DFT results

Formula, Space group, Method, Result
Cs₃Pd₂Br₇, I4/mmm, r²SCAN+rVV10, conduction-band effective mass parallel to the ab plane 0.85 mₑ; me*[001] 40 mₑ
Sr₂AcGaO₅, I4/mcm, HSE, theoretical direct band gap 4.94 eV; bandgap calculated with spin–orbit coupling (SOC) 4.92 eV; theoretical smallest direct gap including spin–orbit coupling (SOC) 4.92 eV